DFT results

Formula  Symmetry  System  Functional  Result
C54-TiSi2(001) surface  -  6.4-Å-thick slab  DFT-PBEsol  average nearest-neighbor distance ⟨dNN⟩ 2.537 Å; film thickness (nucleus to nucleus) 4.316 Å; shortest interatomic distance 2.519 Å
rubidium hexafluorostannate(IV)  #164  K replacing Rb, 1/6 substitution  DFT (r2SCAN)  unit cell dimension a 6.013 Å; average bond length at the dopant site (12 nearest neighbors) 2.990 Å; lattice volume change on a per-atom basis -1.501 %